Simulation summary

SnAu4Sb (C2/m, No. 12) | PET-OMAD-S (machine-learned potential) (remark: without LO-TO splitting) | highest zone-center phonon frequency: 127 cm⁻¹
NiRh2V (P4/mmm, No. 123) | DFT-PBEsol (remark: without LO-TO splitting) | highest zone-center phonon frequency: 258 cm⁻¹
NbGaBa2O6 (Fm-3m, No. 225) | r²SCAN+D3(BJ) (remark: without LO-TO splitting) | highest zone-center phonon frequency: 779 cm⁻¹
InBiSnS (R3m) | PET-OMat-S (machine-learned potential) (remark: without LO-TO splitting) | highest zone-center phonon frequency: 224 cm⁻¹
Mo5Ta (Cmmm, No. 65) | PET-OMat-S (machine-learned potential) (remark: without LO-TO splitting) | highest zone-center phonon frequency: 257 cm⁻¹
ordered In0.75Al0.25P0.5As0.5 (P3m1, No. 156), uniaxial strain ∥ [1-100]: -4.5% | DFT-HSE06 (remark: without LO-TO splitting) | highest zone-center phonon frequency: 393 cm⁻¹
ordered Cd0.625Hg0.125Zn0.25S (P3m1, No. 156) | DFT-PBEsol (remark: without LO-TO splitting) | highest zone-center phonon frequency: 326 cm⁻¹
Ga2ZnSiAs4 (I-42m, No. 121) | DFT-r2SCAN (remark: without LO-TO splitting) | highest zone-center phonon frequency: 385 cm⁻¹
Pd2Ca (Imma, No. 74) | DFT-r2SCAN (remark: without LO-TO splitting) | highest zone-center phonon frequency: 211 cm⁻¹
Au2P2Se3S (P1) | rVV10 (remark: without LO-TO splitting) | highest zone-center phonon frequency: 447 cm⁻¹
IrV2Ti2 (I4/mmm, No. 139) | MACE-MPA-0 (machine-learned potential) (remark: without LO-TO splitting) | highest zone-center phonon frequency: 304 cm⁻¹
Cd2K2OSe2 (C2/m, No. 12), biaxial ε_∥ = -1.5%, (010) plane | DFT-HSE06 (remark: without LO-TO splitting) | highest zone-center phonon frequency: 596 cm⁻¹
In3AgAs2Se2 (P-4m2, No. 115) | PET-OMAD-S (machine-learned potential) (remark: without LO-TO splitting) | highest zone-center phonon frequency: 219 cm⁻¹
ZnNiRhSc (F-43m, No. 216) | PET-OMat-S (machine-learned potential) (remark: without LO-TO splitting) | highest zone-center phonon frequency: 246 cm⁻¹
Ge3SSe2 (C2/c, No. 15) | DFT-r2SCAN (remark: without LO-TO splitting) | highest zone-center phonon frequency: 189 cm⁻¹
FeMoHf2 (Fm-3m, No. 225) | DFT-r2SCAN (remark: without LO-TO splitting) | highest zone-center phonon frequency: 190 cm⁻¹